{"compound": "amorphous Ge20S80", "method": "r2SCAN+D3", "remark": "a learned potential made the glass", "E_form [eV atom⁻¹]": -0.139}
{"compound": "AlSiYTiOx glass (Al:Si:Y:Ti = 40.5:27.5:26:6)", "method": "HSE06", "remark": "a learned potential made the glass", "calculated bandgap with tail states [eV]": 4.81}
{"compound": "amorphous Zn44Si30W20In6 oxide", "method": "r2SCAN with HSE06's shift", "remark": "a learned potential made the glass", "calculated Tauc band gap [eV]": 4.43, "n(633 nm)": 1.802}
{"compound": "amorphous In79Ga16Hf5 oxide", "method": "r2SCAN", "remark": "a learned potential made the glass", "static relative permittivity": 15.7}
{"compound": "amorphous Bi50Ta45Hf5 oxide", "method": "r2SCAN+rVV10", "remark": "a learned potential made the glass", "ρ [g/cm3]": 8.389, "Young's modulus [GPa]": 72.8, "average number of nearest neighbors per cation": 5.67, "average bond length [Å]": 2.145, "E_form [eV atom⁻¹]": -2.37}
{"compound": "amorphous Mg50Si50 oxynitride with 30% N", "method": "r2SCAN+rVV10", "remark": "a learned potential made the glass", "ρ [g/cm3]": 2.828, "Young's modulus [GPa]": 129, "average number of nearest neighbors per cation": 4.37, "average bond length [Å]": 1.883, "E_form [eV atom⁻¹]": -2.41}
{"compound": "amorphous La72Ti18Hf10 oxide", "method": "r2SCAN+rVV10", "remark": "a learned potential made the glass", "ρ [g/cm3]": 6.163, "Young's modulus [GPa]": 88.0, "average number of nearest neighbors per cation": 6.37, "average bond length [Å]": 2.357, "E_form [eV atom⁻¹]": -3.68}
{"compound": "glassy Ti–Ca–La–W (58 at.% Ti, 24 at.% Ca, 12 at.% La and 6 at.% W)", "method": "r2SCAN", "remark": "a learned potential made the glass", "ρ [g/cm3]": 4.231, "average coordination number": 11.9, "average bond length [Å]": 3.246, "E_form [eV atom⁻¹]": 0.264}
{"compound": "ZnInSiOx glass (Zn:In:Si = 66:20:14)", "method": "r2SCAN+rVV10", "remark": "a learned potential made the glass", "ρ [g/cm3]": 5.314, "Young's modulus [GPa]": 91.4, "average number of nearest neighbors per cation": 4.41, "average bond length [Å]": 1.982, "E_form [eV atom⁻¹]": -1.86}
{"compound": "Si–Se–S glass (18 at.% Si, 14.8 at.% Se and 67.2 at.% S)", "method": "r2SCAN+D3", "remark": "a learned potential made the glass", "E_form [eV atom⁻¹]": -0.288}
{"compound": "amorphous Si82Al18 oxynitride with 82% N", "method": "r2SCAN with HSE06's shift", "remark": "a learned potential made the glass", "calculated Tauc band gap [eV]": 4.76, "n(633 nm)": 1.970}
{"compound": "amorphous Sb25Ge11Se64", "method": "r2SCAN with HSE06's shift", "remark": "a learned potential made the glass; this method failed a lab check: Tauc gap, between like materials", "calculated Tauc band gap [eV]": 1.59}